Compound & Case & Theory & Remark & E$_{seg}$ vs. substitutional solute in bulk Mo (E$_{seg}$ < 0: segregation favored) [eV] \\
\hline
vanadium at the Σ11 (332)[1-10] symmetric tilt boundary of body-centered cubic Mo & solute on the Mo site 2.5 Å away from the interface plane, boundary area of 0.93 nm² per solute atom & DFT (r2SCAN) & this method missed its lab check & 0.21 \\